[G0W0@ωB97X-D3(BJ)//ωB97X-D3(BJ)] gaseous Cu(acac)(N2), name: (acetylacetonato)(dinitrogen)copper (remark: not checked against measurements): vertical ionization energy from occupied level 1 (counted from the HOMO, degenerate levels as one) = 8.1 eV, vertical ionization energy from occupied level 2 (counted from the HOMO, degenerate levels as one) = 8.3 eV, vertical ionization energy from occupied level 3 (counted from the HOMO, degenerate levels as one) = 9.2 eV, vertical ionization energy from occupied level 4 (counted from the HOMO, degenerate levels as one) = 9.6 eV, vertical ionization energy from occupied level 5 (counted from the HOMO, degenerate levels as one) = 9.8 eV, vertical ionization energy from occupied level 6 (counted from the HOMO, degenerate levels as one) = 10.5 eV
[PBE0-D3(BJ)//ωB97X-D3(BJ)] gas-phase dissociative ionization e⁻ + Si(GeH3)(NMe2)3 → Si(NMe2)3⁺ + GeH3 + 2 e⁻ (remark: not checked against measurements): minimum energy thermochemically required for the reaction at 0 K = 8.11 eV
[RPBE//r²SCAN+rVV10] MgF2(110), reaction Mg* + N2H4(g) → Mg(N2H4)* at a top Mg atom (originally bonded to 5 F), 1.58 nm² cell (remark: not checked against measurements): energy change on ligand uptake = -1.22 eV
[optB88-vdW on rev-vdW-DF2 geometries] clean Ta(110), ordered monolayer of the amine C8H19N (R-NH2 → RNH2*, R = octyl), 5.21 molecules per nm², 2 per cell (remark: not checked against measurements; noisy by about 0.05 eV): work function of the unfunctionalized surface = 4.99 eV